compound  space group  system  method  formation energy [eV per atom]  measured
ZnS  P6_3mc, No. 186  input structure: variant 1 in space group P63mc  DFT (PBE)  -0.80  ZnS (sphalerite, F-43m): formation enthalpy -202.9 kJ/mol (298 K)
Cd2ZnTe3  P63mc  -  DFT (PBE)  -0.44  -
LiPO2H2  C2/m, No. 12  -  PBE+D4  -1.39  -
Zn2NiBa2F10  C2/m, No. 12  -  PBE+U  -3.20  -